Calculated properties

Compound  Case  Method  Remark  Result
Al-doped 4H-SiC (P6₃mc, 1.0×10²¹ cm⁻³, 2.08% of C sites substituted)  uncharged dopants in a regular array, each on a hexagonal site next to 4 silicon atoms, r2SCAN lattice as before doping, 3m symmetry at the dopant, SOC ignored  LAK on r2SCAN geometries  not checked against measurements; another form is close in energy, and other methods may prefer it; the valence band edge is ill-defined  calculated mean energy of the lowest minority-spin impurity band in the gap (above the valence band edge) 0.93 eV; calculated bottom of the lowest minority-spin impurity band in the gap (above the valence band edge) 0.91 eV; calculated top of the lowest minority-spin impurity band in the gap (above the valence band edge) 0.95 eV; lowest in-gap impurity-band occupancy (minority spin) 100 %; share on Al of the lowest minority-spin impurity band in the gap 20 %; contribution from atoms neighbouring the Al impurity to the lowest-lying minority-spin defect band in the gap 31 %
3C-SiC (space group F-43m) doped with 1.5×10²¹ cm⁻³ In occupying 3.12% of the C sites  neutral dopants in a periodic supercell, undoped r2SCAN lattice parameters, without SOC  HSE06 on r2SCAN geometries  not checked against measurements  calculated mean energy of the lowest minority-spin impurity band in the gap (above the valence band edge) 1.67 eV; calculated bottom of the lowest minority-spin impurity band in the gap (above the valence band edge) 1.67 eV; calculated top of the lowest minority-spin impurity band in the gap (above the valence band edge) 2.26 eV; lowest in-gap impurity-band occupancy (minority spin) 100 %; share on In of the lowest minority-spin impurity band in the gap 32 %; contribution from atoms neighbouring the In impurity to the lowest-lying minority-spin defect band in the gap 28 %
3C-SiC (space group F-43m) doped with 1.8×10²¹ cm⁻³ In occupying 3.7% of the C sites  neutral dopants in a periodic supercell, undoped r2SCAN lattice parameters, without SOC  HSE06 on r2SCAN geometries  not checked against measurements  calculated mean energy of the lowest minority-spin impurity band in the gap (above the valence band edge) 1.31 eV; calculated bottom of the lowest minority-spin impurity band in the gap (above the valence band edge) 1.08 eV; calculated top of the lowest minority-spin impurity band in the gap (above the valence band edge) 2.66 eV; lowest in-gap impurity-band occupancy (minority spin) 88 %; share on In of the lowest minority-spin impurity band in the gap 36 %; contribution from atoms neighbouring the In impurity to the lowest-lying minority-spin defect band in the gap 31 %
4H-SiC (P63mc) with Al on 2.78% of the C sites (1.3×10²¹ cm⁻³)  periodic array of neutral dopants, site beside 4 Si (quasi-cubic), at the undoped r2SCAN lattice, site symmetry 3m, no spin-orbit coupling  r2SCAN meta-GGA  not checked against measurements; another form is close in energy, and other methods may prefer it  calculated mean energy of the lowest minority-spin impurity band in the gap (above the valence band edge) 1.03 eV; calculated bottom of the lowest minority-spin impurity band in the gap (above the valence band edge) 0.86 eV; calculated top of the lowest minority-spin impurity band in the gap (above the valence band edge) 1.22 eV; lowest in-gap impurity-band occupancy (minority spin) 100 %; share on Al of the lowest minority-spin impurity band in the gap 22 %; contribution from atoms neighbouring the Al impurity to the lowest-lying minority-spin defect band in the gap 34 %
GaN:Ge (P63mc, [Ge] = 2.7×10²¹ cm⁻³, 6.25% of N sites)  neutral dopants in a periodic supercell, undoped r2SCAN lattice parameters, without SOC  HSE06 on r2SCAN geometries  not checked against measurements; the valence band edge is ill-defined  calculated mean energy of the lowest minority-spin impurity band in the gap (above the valence band edge) 0.65 eV; calculated bottom of the lowest minority-spin impurity band in the gap (above the valence band edge) 0.36 eV; calculated top of the lowest minority-spin impurity band in the gap (above the valence band edge) 0.83 eV; lowest in-gap impurity-band occupancy (minority spin) 100 %; share on Ge of the lowest minority-spin impurity band in the gap 31 %; contribution from atoms neighbouring the Ge impurity to the lowest-lying minority-spin defect band in the gap 33 %
GaN (P63mc) with Ge on 2.78% of the N sites (1.2×10²¹ cm⁻³)  periodic array of neutral dopants, at the undoped r2SCAN lattice, no spin-orbit coupling  HSE06 on r2SCAN geometries  not checked against measurements  calculated mean energy of the lowest minority-spin impurity band in the gap (above the valence band edge) 1.05 eV; calculated bottom of the lowest minority-spin impurity band in the gap (above the valence band edge) 0.98 eV; calculated top of the lowest minority-spin impurity band in the gap (above the valence band edge) 1.08 eV; lowest in-gap impurity-band occupancy (minority spin) 100 %; share on Ge of the lowest minority-spin impurity band in the gap 30 %; contribution from atoms neighbouring the Ge impurity to the lowest-lying minority-spin defect band in the gap 25 %